NiCoIrNb in Pmmm; PBE; total magnetic moment per atom 0.14 μ_B/atom
tau-Co21Ta2B6; rVV10; total magnetic moment per atom 0.63 μ_B/atom
RuInF4 in P-43m; r2SCAN; total magnetic moment per atom 0.58 μ_B/atom
Sr2GeReO6 in P-3m1; HSE03 (remark: not the ground state); total magnetic moment per atom 0.30 μ_B/atom